First-principles data

Task: estimate the PBE result for LaAuO2 [R-3m].
Answer: formation energy from the elements -2.20 eV/atom

Q: What does r2SCAN give for pyrite-type PdSe2 (remark: doubtful: it includes the strain energy of another functional's geometry)?
A: The formation energy from the elements is -0.28 eV/atom.

Q: What does r2SCAN+SOC give for WC-type NbN (remark: doubtful: it includes the strain energy of another functional's geometry)?
A: The formation energy from the elements is -1.33 eV/atom.
Experimentally, NbN (ε, hexagonal, P63/mmc) has a formation enthalpy of -234 kJ/mol, or -1.21 eV/atom.

Q: What does LDA give for W2MoS3Se3 [Cm]?
A: The formation energy from the elements is -0.85 eV/atom.

Task: estimate the r2SCAN+D3(BJ) result for Bi4Sb4Te5Se7 [P2/m] (remark: doubtful: it includes the strain energy of another functional's geometry).
Answer: formation energy from the elements -0.29 eV/atom

Q: What does PBEsol give for Tl3NSe2S [Cm] (remark: doubtful: it includes the strain energy of another functional's geometry)?
A: The formation energy from the elements is 0.12 eV/atom.

Q: What does PBEsol give for TaNbC2 [P4/mmm]?
A: The formation energy from the elements is -0.66 eV/atom.

Q: What does PET-OMat-S (machine-learned potential) give for a 2D form of YCI [C2/m] (1L nanosheet) (remark: doubtful: it includes the strain energy of another functional's geometry)?
A: The formation energy from the elements is -0.98 eV/atom.

Q: What does WC give for PbSnSSe [R3m]?
A: The formation energy from the elements is -0.57 eV/atom.

Q: What does PET-OMat-S (machine-learned potential) give for Co4SiGe [Pmc21]?
A: The formation energy from the elements is -0.30 eV/atom.

Task: estimate the PBE result for Ni3Zn2Ga [P4/mmm].
Answer: formation energy from the elements -0.29 eV/atom

Task: estimate the rev-vdW-DF2 result for CuSnO2 [P4mm].
Answer: formation energy from the elements -0.96 eV/atom